Formula	Method	Remark	Result
amorphous Ti0.63Bi0.25W0.07Zr0.05Ox	r2SCAN+rVV10	a learned potential made the glass	mass per unit volume 5.607 g cm⁻³; Young's modulus 91.7 GPa; average cation coordination number 5.70; average bond length d_avg 2.053 Å; energy of formation -2.81 eV/atom
amorphous Cu0.64P0.23Ti0.13	DFT (r2SCAN)	a learned potential made the glass	mass per unit volume 6.892 g cm⁻³; average bond length d_avg 2.582 Å; energy of formation -0.236 eV/atom
amorphous Cu0.55Zr0.31Al0.14	DFT (r2SCAN)	a learned potential made the glass	mass per unit volume 7.089 g cm⁻³; mean coordination number ⟨r⟩ 12.1; average bond length d_avg 2.802 Å; energy of formation -0.159 eV/atom
amorphous Ge14Se86	r2SCAN+rVV10	a learned potential made the glass	mass per unit volume 4.182 g cm⁻³; Young's modulus 12.5 GPa; mean coordination number ⟨r⟩ 2.28; average bond length d_avg 2.370 Å; energy of formation -0.0363 eV/atom
amorphous Si0.62La0.17Ti0.16Y0.05Ox	r2SCAN+rVV10	a learned potential made the glass	mass per unit volume 3.489 g cm⁻³; Young's modulus 69.8 GPa; average cation coordination number 4.86; average bond length d_avg 1.956 Å; energy of formation -3.20 eV/atom
amorphous Te0.9As0.05Se0.05	r2SCAN+rVV10	a learned potential made the glass	mass per unit volume 5.625 g cm⁻³; Young's modulus 18.0 GPa; mean coordination number ⟨r⟩ 2.34; average bond length d_avg 2.813 Å; energy of formation 0.121 eV/atom
amorphous Si0.52B0.48Ox	r2SCAN+rVV10	a learned potential made the glass	mass per unit volume 2.037 g cm⁻³; Young's modulus 37.4 GPa; average cation coordination number 3.51; average bond length d_avg 1.517 Å; energy of formation -2.76 eV/atom
amorphous Zn0.59Ge0.21W0.14Sn0.06Ox	r2SCAN+rVV10	a learned potential made the glass	mass per unit volume 5.637 g cm⁻³; Young's modulus 74.6 GPa; average cation coordination number 4.55; average bond length d_avg 1.929 Å; energy of formation -1.79 eV/atom
amorphous Zn0.73W0.2Si0.07Ox	r2SCAN+rVV10	a learned potential made the glass	mass per unit volume 5.760 g cm⁻³; Young's modulus 68.1 GPa; average cation coordination number 4.44; average bond length d_avg 1.930 Å; energy of formation -1.91 eV/atom
amorphous Se0.58Sb0.35Ge0.07	r2SCAN+rVV10	a learned potential made the glass	mass per unit volume 5.040 g cm⁻³; Young's modulus 18.1 GPa; mean coordination number ⟨r⟩ 2.59; average bond length d_avg 2.603 Å; energy of formation -0.178 eV/atom
amorphous Zn0.52In0.28W0.2Ox	r2SCAN+rVV10	a learned potential made the glass	mass per unit volume 6.517 g cm⁻³; Young's modulus 85.8 GPa; average cation coordination number 4.95; average bond length d_avg 2.023 Å; energy of formation -1.85 eV/atom
amorphous Zn0.63W0.2Si0.17Ox	r2SCAN+rVV10	a learned potential made the glass	mass per unit volume 5.337 g cm⁻³; Young's modulus 67.9 GPa; average cation coordination number 4.45; average bond length d_avg 1.900 Å; energy of formation -2.07 eV/atom
amorphous Fe0.62B0.22Hf0.16	DFT (r2SCAN)	a learned potential made the glass	mass per unit volume 9.207 g cm⁻³; mean coordination number ⟨r⟩ 11.9; average bond length d_avg 2.550 Å; energy of formation -0.0619 eV/atom
amorphous Co0.71B0.29	DFT (r2SCAN)	a learned potential made the glass	mass per unit volume 8.129 g cm⁻³; mean coordination number ⟨r⟩ 11.9; average bond length d_avg 2.353 Å; energy of formation -0.00385 eV/atom
amorphous Fe0.58B0.27Cr0.09Co0.06	DFT (r2SCAN)	a learned potential made the glass	mass per unit volume 7.155 g cm⁻³; mean coordination number ⟨r⟩ 12.0; average bond length d_avg 2.429 Å; energy of formation 0.0309 eV/atom
amorphous silicon lanthanum oxynitride (Si0.66La0.34O1.447N0.255)	r2SCAN+rVV10	a learned potential made the glass	mass per unit volume 4.111 g cm⁻³; Young's modulus 89.0 GPa; average cation coordination number 5.11; average bond length d_avg 2.082 Å; energy of formation -2.96 eV/atom
amorphous S0.545As0.24Ge0.115Ga0.1	a learned potential	-	density (d) 3.210 g cm⁻³; atomic density 38.07 atoms/nm³; average coordination 2.726
amorphous silicon yttrium aluminum oxynitride (Si0.68Y0.2Al0.12O0.566N0.849)	r2SCAN+rVV10	a learned potential made the glass	mass per unit volume 3.440 g cm⁻³; Young's modulus 160 GPa; average cation coordination number 4.48; average bond length d_avg 1.917 Å; energy of formation -2.00 eV/atom
amorphous W0.35Ni0.3P0.2B0.15	DFT (r2SCAN)	a learned potential made the glass	mass per unit volume 12.01 g cm⁻³; mean coordination number ⟨r⟩ 10.9; average bond length d_avg 2.543 Å; energy of formation -0.0930 eV/atom
amorphous Si0.51Al0.25Y0.24Ox	r2SCAN+rVV10	a learned potential made the glass	mass per unit volume 3.230 g cm⁻³; Young's modulus 85.6 GPa; average cation coordination number 4.65; average bond length d_avg 1.894 Å; energy of formation -3.23 eV/atom
amorphous silicon-selenium (50 at.% Si and 50 at.% Se)	r2SCAN+rVV10	a learned potential made the glass	mass per unit volume 3.229 g cm⁻³; Young's modulus 32.5 GPa; mean coordination number ⟨r⟩ 3.01; average bond length d_avg 2.321 Å; energy of formation -0.230 eV/atom
amorphous W0.59B0.26N0.15	DFT (r2SCAN)	a learned potential made the glass	mass per unit volume 15.37 g cm⁻³; mean coordination number ⟨r⟩ 10.3; average bond length d_avg 2.567 Å; energy of formation 0.0443 eV/atom
amorphous Si0.61Ga0.39Ox	r2SCAN+rVV10	a learned potential made the glass	mass per unit volume 2.982 g cm⁻³; Young's modulus 64.4 GPa; average cation coordination number 4.06; average bond length d_avg 1.716 Å; energy of formation -2.58 eV/atom
amorphous Si0.56Al0.32Zr0.12Ox	r2SCAN+rVV10	a learned potential made the glass	mass per unit volume 2.777 g cm⁻³; Young's modulus 84.6 GPa; average cation coordination number 4.28; average bond length d_avg 1.747 Å; energy of formation -3.08 eV/atom
amorphous Ge30Nb26Ta24Hf20 oxide	r2SCAN+rVV10	a learned potential made the glass	mass per unit volume 5.829 g cm⁻³; Young's modulus 75.0 GPa; average cation coordination number 5.27; average bond length d_avg 1.934 Å; energy of formation -2.73 eV/atom
amorphous Si0.5Al0.29Y0.21Ox	r2SCAN+rVV10	a learned potential made the glass	mass per unit volume 3.245 g cm⁻³; Young's modulus 95.2 GPa; average cation coordination number 4.68; average bond length d_avg 1.879 Å; energy of formation -3.22 eV/atom
amorphous silicon boron magnesium oxynitride (Si0.72B0.22Mg0.06O0.993N0.558)	r2SCAN+rVV10	a learned potential made the glass	mass per unit volume 2.589 g cm⁻³; Young's modulus 121 GPa; average cation coordination number 3.84; average bond length d_avg 1.662 Å; energy of formation -2.14 eV/atom
glassy SiAlMgCaON (21.3 at.% Si, 7.6 at.% Al, 7.2 at.% Mg, 4 at.% Ca, 49.1 at.% O and 10.8 at.% N)	r2SCAN+rVV10	a learned potential made the glass	mass per unit volume 2.806 g cm⁻³; Young's modulus 110 GPa; average cation coordination number 4.38; average bond length d_avg 1.871 Å; energy of formation -2.69 eV/atom
amorphous Fe0.58Co0.3B0.12	DFT (r2SCAN)	a learned potential made the glass	mass per unit volume 7.807 g cm⁻³; mean coordination number ⟨r⟩ 12.4; average bond length d_avg 2.502 Å; energy of formation 0.0452 eV/atom
amorphous aluminum silicon oxynitride (Al0.5Si0.5O1.476N0.182)	r2SCAN+rVV10	a learned potential made the glass	mass per unit volume 2.723 g cm⁻³; Young's modulus 118 GPa; average cation coordination number 4.22; average bond length d_avg 1.734 Å; energy of formation -2.81 eV/atom
amorphous antimony-tellurium (60 at.% Sb and 40 at.% Te)	r2SCAN+rVV10	a learned potential made the glass	mass per unit volume 6.004 g cm⁻³; Young's modulus 24.0 GPa; mean coordination number ⟨r⟩ 2.79; average bond length d_avg 2.904 Å; energy of formation 0.0497 eV/atom
amorphous Se0.89Ge0.11	r2SCAN+rVV10	a learned potential made the glass	mass per unit volume 4.193 g cm⁻³; Young's modulus 11.1 GPa; mean coordination number ⟨r⟩ 2.22; average bond length d_avg 2.368 Å; energy of formation -0.0102 eV/atom